Calculated properties

Within HSE06, a random solid solution of LaY0.875V0.125O3 (Pnma) is found to have a theoretical bandgap of 3.17 eV.
Within r2SCAN+U, the (010) surface of Y3CoO6 (Cmc21) (ending in 2 O over O and 3 Y) is found to have a local moment on the cobalt atoms nearest the surface of 2.77 Bohr magnetons.
The Zn–N complex (ZnIn–NO) in c-indium oxide was studied in r²SCAN, where its metastable transition level ε(+1/0) measured from the VBM equals 1.67 eV and its metastable transition level ε(0/−1) measured from the VBM equals 1.14 eV.
Within r2SCAN with HSE06 band edges, interstitial H in InGa7O12 (P-1) (in the growth that favours it most) is found to have a formation energy with the Fermi level at midgap of -0.25 eV.